First-principles data

We ran r2SCAN on intermetallic CaCu₅ in No. 191 and found that its shear modulus is 45 GPa and its Young's modulus is 117 GPa.
When the lead aluminum oxide PbAl₂O₄ in No. 40 is calculated with r2SCAN, the shear modulus is 41 GPa and the Young's modulus is 105 GPa.
We ran r2SCAN+U on SrFe₂(P₂O₇)₂ in No. 2 and found that its shear modulus is 45 GPa and its Young's modulus is 114 GPa.
When Sc₆Te₂Se in No. 189 is calculated with r2SCAN, the shear modulus is 54 GPa and the Young's modulus is 133 GPa.
When ordered CdSiSb₀.₅P₁.₅ in No. 5 is calculated with r2SCAN, the shear modulus is 36 GPa and the Young's modulus is 93.6 GPa.
When intermetallic Zr₂Al₃ in No. 43 is calculated with r2SCAN, the shear modulus is 76 GPa and the Young's modulus is 186 GPa.
We ran r2SCAN on Ba₂P₇Cl in No. 11 and found that its shear modulus is 10 GPa and its Young's modulus is 28 GPa.
When Ca₆N₃H₂Br in No. 164 is calculated with r2SCAN, the shear modulus is 41 GPa and the Young's modulus is 98 GPa.
When the sodium copper sulfide NaCuS₂ in No. 58 is calculated with r2SCAN, the shear modulus is 17 GPa and the Young's modulus is 45 GPa.
When intermetallic NiCu₇ in No. 225 is calculated with r2SCAN, the shear modulus is 63 GPa and the Young's modulus is 168 GPa.
When the cobalt silicide Co₃Si in No. 194 (without spin polarization) is calculated with r2SCAN, the shear modulus is 121 GPa and the Young's modulus is 316 GPa.
When LiMgSbO₄ in No. 91 is calculated with r2SCAN+rVV10, the shear modulus is 68 GPa and the Young's modulus is 167 GPa.
We ran r2SCAN on Nb2FeAl3 in P63/mmc and found that its shear modulus is 110 GPa and its Young's modulus is 268 GPa.
We ran r2SCAN on the lanthanum manganese germanide LaMn₂Ge₂ in No. 139 and found that its shear modulus is 56 GPa and its Young's modulus is 136 GPa.
We ran r2SCAN on the barium lanthanum fluoride BaLaF₅ in No. 129 and found that its shear modulus is 35 GPa and its Young's modulus is 91 GPa.
We ran r2SCAN on intermetallic Zr₅AgSn₃ in No. 193 and found that its shear modulus is 59 GPa and its Young's modulus is 151 GPa.
We ran r2SCAN+U on the cesium copper nickel fluoride Cs₂Cu₃NiF₁₀ in No. 2 and found that its shear modulus is 17 GPa and its Young's modulus is 46 GPa.
We ran r2SCAN+rVV10 on the sodium yttrium bromide Na₃YBr₆ in No. 14 and found that its shear modulus is 10 GPa and its Young's modulus is 26 GPa.
We ran r2SCAN on ThMoTe2O9 in C2/c and found that its shear modulus is 26 GPa and its Young's modulus is 67 GPa.
When NaBaScSi₂O₇ in No. 11 is calculated with r2SCAN, the shear modulus is 47 GPa and the Young's modulus is 122 GPa.
We ran r2SCAN+D4 on CF₄ in No. 15 and found that its shear modulus is 4 GPa and its Young's modulus is 10 GPa.
When the tungsten cobalt nitride W₃Co₃N in No. 227 is calculated with r2SCAN, the shear modulus is 123 GPa and the Young's modulus is 324 GPa.
We ran r2SCAN+rVV10 on ordered CdGeSb₁.₅P₀.₅ in No. 5 and found that its shear modulus is 26 GPa and its Young's modulus is 67 GPa.
When the platinum sulfide PtS in No. 131 is calculated with r2SCAN, the shear modulus is 36 GPa and the Young's modulus is 99 GPa.